Calculated properties

According to HSE, Cl interstitial in amorphous In-Ga-Zn-O (In:Ga:Zn = 1:3:2) (at a site where it rests at charge -1 as a chloride ion, with Cl bonded to Zn at 2.56 Å, In at 2.56 Å, Zn at 2.65 Å, Zn at 2.74 Å, Fermi level at the conduction band minimum, against ½Cl2) (remark: a learned potential made the glass; not checked against measurements; one site in one model) has a formation energy at charge -1 of -0.31 eV.

According to ωB97M-V//ωB97X-D3(BJ), the gas-phase dissociation TaCl4(dmp)⁻ → TaCl3(dmp) + Cl⁻ (dmp: 3-dimethylaminopropyl) (remark: not checked against measurements) has a dissociation energy (T = 0 K) of 2.22 eV.

At the rev-vdW-DF2 level, Cl adatom on free-standing monolayer InSe (remark: not checked against measurements) shows an E^f[D^0] with Cl2(g) as the reservoir of -0.08 eV.

According to PBEsol ΔSCF on r²SCAN+rVV10 geometries, a Hf atom (bonded to 4 Cl, and to 2 Ru of the surface) of intact adsorbed HfCl4 on pristine Ru(0001) (surface coverage 0.99 nm⁻²) (remark: its lab check passed, but had no case like this; its calibration, in a metal, may not carry over; less sure for a transition metal in a compound) has a Hf 4f7/2 binding energy (referenced to the Fermi level, calibrated to one measured line) of 15.34 eV.

At the transition-state theory on rev-vdW-DF2//r²SCAN+rVV10 level, the reaction acetone → acetone* (bound by its C and its O) on amorphous Al2O3 with 7.2 OH per nm² (1.11 nm² cell, gas at 10 Pa) (remark: this method missed its lab check on sticking probabilities; a lower path may exist; one patch of a glass that a learned potential made; the slab has a lower form) shows a common logarithm of the rate coefficient for the reverse process (per second) at 250 °C of 6.6.

According to HSE06 (partly with r²SCAN force constants) + T-matrix and Boltzmann transport, interstitial Ti in 3C-SiC in F-43m (charge +4, no free-carrier scattering, 1e20 defects/cm³, 300 K, relaxation-time approximation) (remark: the same calculation in r2SCAN missed its lab check on dopants that give free carriers; the defect's scattering is probably a little low; may not be converged in the phonon mesh; from a small supercell, whose images affect the defect strongly) has a frequency below which phonons contribute 50% of κL of 2.2 THz and a phonon mean free path at 50% cumulative thermal conductivity of 2300 nm.

At the transition-state theory on rev-vdW-DF2//r²SCAN+rVV10 level, the reaction O-H* + butanal → O-(butanal·H)* on amorphous HfO2 film surface with an areal OH density of 6.7/nm² (lateral cell area 1.19 nm², under 10 Pa of gas) (remark: this method missed its lab check on sticking probabilities; includes a surface proton's move; one patch of a glass that a learned potential made; other bonds change too; the product can fall back, so it assumes a further step that takes 1 s; with estimated vibrations) shows a log10(net TOF / s⁻¹) at 150 °C, without competing reactions of -7.9, a log10(net TOF / s⁻¹) at 250 °C, without competing reactions of -9.0, a log10(net TOF / s⁻¹) at 350 °C, without competing reactions of -9.7 and a log10(net TOF / s⁻¹) at 450 °C, without competing reactions of -10.2.

According to rev-vdW-DF2//r²SCAN+rVV10, the reaction [C4H7O]* + Ru(tmm)(CO)3 → [C4H7O]Ru(tmm)(CO)2* + CO (Ru(tmm)(CO)3 = tricarbonyl(trimethylenemethane)ruthenium) at a full inhibitor layer of butanal (bound by butanal → C4H7O* + ½ H2; 5.9 per nm²), less one molecule per cell, on bare Mo(110) surface (simulation cell cross-section 1.54 nm²) (remark: not checked against measurements; from a constrained structure, not a true saddle) has a transition-state level, with the zero of energy at the separated reactants of 2.76 eV and a surface reaction barrier starting from the adsorbed state of 3.05 eV.

According to r²SCAN, YAu in Cmcm (crystal structure from r2SCAN, cell edges a, c, b in order of increasing length) has an average Fermi velocity of 4.67 ×10⁵ m/s.

At the RPBE on PBEsol geometries level, Ti on Ir's site at the 1/2⟨110⟩ edge dislocation in Ir in Fm-3m (Burgers vector 1/2⟨110⟩, line along ⟨112⟩, glide plane (111), one defect per 9.4 Å of line) (remark: the same calculation in r2SCAN missed its lab check in other metals) shows a defect–dislocation binding energy, positive for attraction of 0.47 eV.

At the B2GP-PLYP-D3(BJ)//ωB97X-D3(BJ) level, gaseous Ru(NMe2)3⁻ (singlet, anion of: tris(dimethylamido)ruthenium) shows an E(triplet) − E(singlet) of 0.90 eV.

According to HSE06 ΔSCF on r²SCAN+rVV10 geometries, a surface O atom (bonded to H, Zn and Ga; donating an H bond to O; 0.5 Å below the adsorbate-free surface's top heavy atom) beside reacted MeOH (split into CH3O (on Ga) and H (on O)) on am-InGaZnO4 with a surface OH concentration of 6.9 per nm² (surface coverage 0.86 nm⁻²) (remark: its lab check passed, but had no case like this; one small patch, and a learned potential made the glass; the surface is metastable, as it has a lower form; other products may be lower) has an O 1s core-level binding energy (CLBE, from the surface's pre-adsorption vacuum level, aligned to one measured peak) of 536.18 eV and an EB(O 1s) − EB(substrate O 1s) of 1.65 eV.

At the LAK on r²SCAN geometries level, an O atom (bonded to 1 In, 1 Ga and 1 Zn; 3.07 Å from the defect) at an O vacancy holding one H (charge +1; as H on metal; the missing O was bonded to 1 In and 2 Zn; nearest metals Zn at 1.8 Å, Zn at 1.9 Å, In at 2.8 Å, Zn at 2.8 Å and Zn at 3.3 Å) in amorphous In-Ga-Zn oxide (In:Ga:Zn = 1:1:2) (remark: such values missed their lab check; a learned potential made the glass) shows a ¹⁷O NMR quadrupolar coupling parameter C_Q of 4.04 MHz.

According to binary-encounter-Bethe (BEB) theory on Hartree-Fock orbitals with an ωB97M-V threshold, gaseous FeCp(CO)2 (name: dicarbonyl(cyclopentadienyl)iron) (remark: not checked against measurements; Hartree-Fock's electronic state may differ from DFT's) has a total electron ionization (EI) cross-section maximum of 17.7 Å² and a position of the maximum in the electron ionisation cross-section of 90 eV.

According to LAK on r²SCAN geometries, an O atom (bonded to 3 Ga; 2.81 Å from the defect) (the lower in coupling of 2 such) at interstitial H (charge +1; as a hydroxyl; nearest metals Ga at 2.5 Å, Ga at 2.5 Å, Ga at 2.7 Å, Ga at 2.8 Å and Ga at 3.1 Å) in amorphous In-Ga-O with In:Ga = 1:5 (remark: such values missed their lab check; a learned potential made the glass) has a ¹⁷O NMR quadrupolar coupling parameter C_Q of 5.48 MHz.

According to a collision-limit estimate on r²SCAN-D4//PBE0-D3(BJ), the gas-phase reaction GaCl2(StBu) → GaCl2 + StBu (remark: not checked against measurements) has a log10 of the upper-bound first-order rate constant (s⁻¹) in the high-pressure limit at 200 °C of -15.0, a log10 of the upper-bound first-order rate constant (s⁻¹) in the high-pressure limit at 300 °C of -8.9 and a log10 of the upper-bound first-order rate constant (s⁻¹) in the high-pressure limit at 400 °C of -4.7.